compound, space group, case, functional, remark, result
SnSi5, "P3m1, #156", biaxially strained by -1% in the (0001) plane, GGA-PBE, -, cell length a 3.962 Å; lattice parameter c 9.891 Å; calculated density 3.200 g/cm3; mean NN distance 2.395 Å; distance from tin to the closest atom in its first coordination shell 2.516 Å; distance from Sn to its farthest first-shell neighbor 2.615 Å
CuAu-ordered Ga2AsSb, P-4m2, -, PET-OMat-S (machine-learned potential), -, elastic stiffness constant C44 41.92 GPa
TaSiC2, "P3m1, #156", -, PW91, doubtful: it includes the strain energy of another functional's geometry, formation enthalpy -0.05 eV atom⁻¹
SnZnCl6, "R-3, #148", -, HSE06@PBE, -, calculated lowest direct band-gap energy E_dir 2.821 eV
TiHfPb2O6, "Amm2, #38", -, HSE, -, calculated lowest direct band-gap energy E_dir 3.843 eV
ZrCl4, P2/c, +2.25% shear strain between [010] and [001], PBE+D3(BJ), -, strain energy Es 0.439 meV per atom; shear stress component 0.224 GPa
In2Ga2AlAs5, Cm, +1% uniaxial strain along [001], MACE-MPA-0 (machine-learned potential), -, strain energy Es 0.306 meV per atom; longitudinal stress in uniaxial tension (+) or compression (−) 0.398 GPa
CuAlTi2O6, R3, -1.5% biaxial strain in the (0001) plane, HSE, -, calculated lowest direct band-gap energy E_dir 2.229 eV
Cd3Nb2As4, "P-43m, #215", -, MACE-MPA-0 (machine-learned potential), -, "speed of sound (longitudinal, polycrystalline) 3.644 km/s; transverse acoustic velocity vT in polycrystalline form 1.663 km/s; elastic Debye temperature θD 191.5 K"
YLa3N, "Pm-3m, #221", at the lattice parameters of La3InN, r²SCAN, -, calculated bandgap energy 0.00 eV
Ba4Zn2AsPBi2, "Cm, #8", "+3% equibiaxial strain in (001), other strain components zero", PBE+D3(BJ), -, direction-averaged hole mass mh (harmonic mean) 0.178 m₀
GaVBa2O5, "Ima2, #46", -, PBE+U, -, cell volume per atom 15.2 Å^3/atom
Nb3Mn3YGe6, "P6mm, #183", -, GGA-PBEsol, -, calculated bandgap energy 0.00 eV
SrPI, "I4mm, #107", -, MACE-MPA-0 (machine-learned potential), -, cell volume per atom 33.5 Å^3/atom
Pt3Mo2, "P-3m1, #164", -, vdW-DF-C09, -, density of states N(E) averaged over approximately EF ± 0.2 eV 1.260 states/eV per atom
Zr2GeSiO8, "I-4, #82", biaxially strained by -2% in the (100) plane, HSE06@PBE, -, calculated bandgap energy 6.00 eV
Ge9Sn, "R3m, #160", -, GGA-PBE, without LO-TO splitting, maximum zone-center phonon frequency (no LO-TO splitting) 267 cm^-1
SnGe5N8, R-3m, -1.6% biaxial strain in the (11-20) plane, r²SCAN, -, calculated bandgap energy 1.96 eV
InAlSb2, P-4m2, +2% biaxial strain in the (110) plane, revTPSS, -, cell volume per atom 32.7 Å^3/atom
CdI2-type MgBr2, "P-3m1, #164", biaxially strained by +0.5% in the (0001) plane, PBE+D3(BJ), without LO-TO splitting, maximum zone-center phonon frequency (no LO-TO splitting) 299 cm^-1
La2FeMnO6, Fm-3m, -, HSE, -, calculated bandgap energy 0.00 eV
Zn2SeTe, R3m, -3% biaxial strain in the (0001) plane, GGA-PBEsol, -, strain energy Es 18.01 meV per atom; mean in-plane stress σ∥ (positive = tensile) -3.769 GPa
PdTe2, -, "sheet, -1% biaxial strain in its plane", GGA-PBEsol, -, min. optical phonon freq. at Γ (imag. as negative) 62.89 cm^-1
Cu2HfSc, "P4/mmm, #123", under uniaxial strain of -0.5% in the [100] direction, MACE-MPA-0 (machine-learned potential), -, strain energy Es 0.124 meV per atom; longitudinal stress in uniaxial tension (+) or compression (−) -0.460 GPa